DFT results

Crystal & Symmetry & Method & Result \\
\hline
ordered In₀.₅Ga₀.₅Te & No. 160 & HSE06+D3 & atomic volume 31.1 Å³ per atom \\
BaSrHgGe & P4/nmm & HSE06 & calculated band gap 0.15 eV \\
dysprosium scandium selenide (DyScSe₃) & No. 62 & r2SCAN+rVV10 & modulus of rigidity 34 GPa; Young's modulus (Y) 88 GPa \\
YSiHBrF₃ & No. 63 & an independent-particle absorption spectrum (r2SCAN, shifted to HSE06's gap) & calculated optical absorption edge minus bandgap 0.00 eV; Δn(589 nm) 0.330; refractive index n (λ = 589 nm) 1.71 \\